Q: What does ωB97M-V/SMD//B3LYP-D4 with no outer waters give for the aqueous conversion of [Ta(C2H4O2)(OH)4]⁻ (distorted octahedral, singlet, ligand bound by 2 alcohol O) to [TaO(C2H5O2)(OH)3(H2O)]⁻ (octahedral, singlet, ligand bound by 1 alcohol O, protonated at alcohol O) (balanced by liquid water; ligand, in any protonation state: ethylene glycol) (remark: not checked against measurements)?
A: The ΔG° at 25 °C is 23.8 kJ mol⁻¹.

Task: estimate the LC-ωPBE-D3(BJ)/SMD//B3LYP-D4 with no outer waters result for the aqueous conversion of [Pt(C3H2O4)(OH)(H2O)]⁻ (square planar, singlet, ligand bound by 2 carboxyl O) to [Pt(C3H3O4)(OH)2(H2O)]⁻ (square planar, singlet, ligand bound by 1 carboxyl O, protonated at carboxyl O) (balanced by liquid water; ligand, in any protonation state: malonate) (remark: not checked against measurements).
Answer: ΔG° at 25 °C 39.7 kJ mol⁻¹

Task: estimate the LC-ωPBE-D3(BJ)/SMD//B3LYP-D4 with no outer waters result for the aqueous conversion of [Pd(SO4)2(H2O)2]²⁻ (square planar, singlet, ligand bound by 2 sulfuryl O) to [Pd(SO4)2]²⁻ (square planar, singlet, ligand bound by 4 sulfuryl O) (balanced by liquid water; ligand, in any protonation state: sulfate) (remark: not checked against measurements).
Answer: ΔG° at 25 °C -4.9 kJ mol⁻¹

Task: estimate the r2SCAN-D4/SMD//B3LYP-D4 with no outer waters result for the aqueous conversion of [Ge(H2PO4)(H2O)3]⁺ (seesaw, singlet, ligand bound by 1 phosphoryl O, protonated at phosphoryl O ×2) to [Ge(H2PO4)(H2O)2]⁺ (trigonal pyramidal, singlet, ligand bound by 1 phosphoryl O, protonated at phosphoryl O ×2) (balanced by liquid water; ligand, in any protonation state: phosphate) (remark: not checked against measurements).
Answer: ΔG° at 25 °C 14.1 kJ mol⁻¹

Q: What does LC-ωPBE-D3(BJ)/SMD//B3LYP-D4 with no outer waters give for the aqueous conversion of [Pb(C6H5O2)(H2O)2]⁺ (distorted seesaw, singlet, ligand bound by 1 phenolic O and 1 phenolic OH, protonated at coordinated phenolic O) to [Pb(C6H5O2)(H2O)4]⁺ (square pyramidal, singlet, ligand bound by 1 phenolic O, protonated at phenolic O) (balanced by liquid water; ligand, in any protonation state: catecholate) (remark: not checked against measurements)?
A: The ΔG° at 25 °C is 26.8 kJ mol⁻¹.

Task: estimate the LC-ωPBE-D3(BJ)/SMD//B3LYP-D4 with no outer waters result for the aqueous conversion of [La(NH2OH)(OH)(H2O)6]²⁺ (square antiprismatic, singlet, ligand bound by 1 amine N, protonated at O on N) to [La(NH2O)(H2O)6]²⁺ (dodecahedral, singlet, ligand bound by 1 O on N and 1 amine N) (balanced by liquid water; ligand, in any protonation state: hydroxylamine) (remark: not checked against measurements).
Answer: ΔG° at 25 °C -4.8 kJ mol⁻¹

Task: estimate the PBE0-D3(BJ)/SMD//B3LYP-D4 with no outer waters result for the aqueous conversion of [BaBr(H2O)7]⁺ (distorted dodecahedral, singlet) to [BaBr(H2O)6]⁺ (pentagonal bipyramidal, singlet) (balanced by liquid water) (remark: not checked against measurements).
Answer: ΔG° at 25 °C 7.5 kJ mol⁻¹

Task: estimate the ωB97M-V/SMD//B3LYP-D4 with no outer waters result for the aqueous conversion of [Ru(C2H6O7P2)(H2O)4] (octahedral, singlet, ligand bound by 2 phosphoryl O, protonated at alcohol O and phosphoryl O ×2) to [Ru(C2H6O7P2)(H2O)5] (octahedral, singlet, ligand bound by 1 phosphoryl O, protonated at alcohol O and phosphoryl O ×2) (balanced by liquid water; ligand, in any protonation state: 1-hydroxyethane-1,1-diphosphonate) (remark: not checked against measurements).
Answer: ΔG° at 25 °C 11.4 kJ mol⁻¹

Task: estimate the PBE0-D3(BJ)/SMD//B3LYP-D4 with no outer waters result for the aqueous conversion of [Cd(C2H7NO)2(H2O)2]²⁺ (distorted octahedral, singlet, ligand bound by 2 alcohol OH and 2 amine N, protonated at coordinated alcohol O ×2) to [Cd(C2H7NO)2(H2O)3]²⁺ (octahedral, singlet, ligand bound by 1 alcohol OH and 2 amine N, protonated at alcohol O and coordinated alcohol O) (balanced by liquid water; ligand, in any protonation state: ethanolamine) (remark: not checked against measurements).
Answer: ΔG° at 25 °C 12.5 kJ mol⁻¹

Q: What does ωB97M-V/SMD//B3LYP-D4 with no outer waters give for the aqueous conversion of [Co(C2H7O7P2)(H2O)4]²⁺ (octahedral, singlet, ligand bound by 2 phosphoryl O, protonated at alcohol O and phosphoryl O ×3) to [Co(C2H7O7P2)(H2O)5]²⁺ (octahedral, quintet, ligand bound by 1 phosphoryl O, protonated at phosphoryl O ×4) (balanced by liquid water; ligand, in any protonation state: 1-hydroxyethane-1,1-diphosphonate) (remark: not checked against measurements)?
A: The ΔG° at 25 °C is 28.3 kJ mol⁻¹.

Task: estimate the ωB97M-V/SMD//B3LYP-D4 with 12 explicit outer waters and a learned potential's vibrations result for the aqueous conversion of [Co(C2H5O7P2)(H2O)3] (octahedral, quintet, ligand bound by 1 alcohol O and 2 phosphoryl O, protonated at phosphoryl O ×2) to [Co(C2H5O7P2)(H2O)4] (octahedral, quintet, ligand bound by 2 phosphoryl O, protonated at phosphoryl O ×2) (balanced by liquid water; ligand, in any protonation state: 1-hydroxyethane-1,1-diphosphonate) (remark: not checked against measurements; unsure by about 10 kJ/mol; a ligand is largely a radical, so the oxidation state is only formal).
Answer: ΔG° at 25 °C 26.0 kJ mol⁻¹

Q: What does LC-ωPBE-D3(BJ)/SMD//B3LYP-D4 with no outer waters give for the aqueous conversion of [Co(CH2N5)(OH)(H2O)4]⁺ (octahedral, singlet, ligand bound by 1 ring N) to [Co(CH3N5)(OH)2(H2O)3]⁺ (octahedral, singlet, ligand bound by 1 ring N, protonated at ring N) (balanced by liquid water; ligand, in any protonation state: 5-aminotetrazolate) (remark: not checked against measurements; a structure keeps a stray imaginary mode)?
A: The ΔG° at 25 °C is -1.2 kJ mol⁻¹.